Calculated properties

At the RPBE ΔSCF on r²SCAN+rVV10 geometries level, a C atom (in C7H9; bonded to 2 H and 2 C) of the adsorbed product of the step Ru(EtCp)2 → Ru(EtCp)* + EtCp* on Ru(0001) with a quarter monolayer of atomic oxygen adsorbed at hcp hollows in a (2×2) arrangement (surface coverage 0.99 nm⁻²) (remark: not checked against measurements; the product may have lower forms) shows a core-level C 1s binding-energy shift (relative to C bonded to 2 H and 2 C in gaseous Ru(EtCp)2, after adding the adsorbate-free surface's work function) of -0.50 eV.
At the HSE06 on r²SCAN+rVV10 geometries level, ZrO2 + 6.25 at.% Ce (cation basis), orthorhombic Pbca, antipolar (epitaxially strained to the (001) plane of the polar phase at +1% biaxial strain, in its own lowest-energy orientation, single Zr30Ce2O64 SQS) (remark: not checked against measurements) shows a total energy difference with respect to the Pca2_1 ferroelectric film of -3.3 meV per formula unit.
At the r²SCAN level, interstitial O in amorphous In-Ga-Zn oxide (In:Ga:Zn = 2:1:3) (mean over sites, Fermi level at the conduction band minimum, against ½O2) (remark: a learned potential made the glass; not checked against measurements, and a related check on crystals missed) shows a formation energy in charge state 0 of 0.64 eV and a formation energy in charge state -2 of -0.56 eV.
According to rev-vdW-DF2, atomically adsorbed chlorine on the Si termination of tetragonal WSi2(112) after preadsorption of 14.5 Si atoms per nm² (1.24 nm² of surface per periodic cell) (remark: the surface itself rearranges; the search may have missed a lower arrangement of the layer) has a minimum adsorbate–surface Cl–Si distance of 2.10 Å.
At the RPBE-D3//r²SCAN+rVV10 level, SiCl2/a-Al2O3 with 7.2 surface OH groups per nm² (undissociated, 0.90 molecules/nm²) (remark: not checked against measurements; one small patch, and a learned potential made the glass; the surface is metastable, as it has a lower form; at best metastable, as a reacted form is lower in r2SCAN+rVV10; a bond of the surface opens) shows an adsorbate binding energy E_b (more negative = stronger binding) of -1.54 eV.
According to CCSD(T)//ωB97X-D3(BJ), the gas-phase dissociative electron attachment e⁻ + RuO(OH) → Ru(OH)⁻ + O (remark: not checked against measurements; some of this molecule's thresholds have a large triples correction; a ground state's spin is unsure) has a thermochemical threshold at 0 K of 4.31 eV.
According to PBEsol, the 180° domain wall on (11-20) in wurtzite CdS (the armchair inversion boundary, at -3% biaxial strain across the polar axis) (remark: not checked against measurements) has a σ_DW of 149.5 mJ/m², an activation energy per unit area for moving the entire domain wall one step of 137.1 mJ/m² and a polarization change from one side of the DW to the other of 119.2 μC cm⁻².
At the harmonic transition-state theory on RPBE//rev-vdW-DF2 level, the reaction ScCl3* + AlH2* → AlH2Cl* + ScCl2* on Al/Sc-terminated Al3Sc(111) (remark: the saddle is only one stage's, and another may be higher; DFT didn't follow the whole path) shows a log10 of the forward rate constant in s⁻¹ at 200 °C, per site at unit coverages of 4.6, a log10 of the forward rate constant in s⁻¹ at 300 °C, per site at unit coverages of 6.2, a log10 of the forward rate constant in s⁻¹ at 400 °C, per site at unit coverages of 7.2 and a common logarithm of the rate constant of the back reaction in s⁻¹ per site, at 300 °C and unit coverages of 13.1.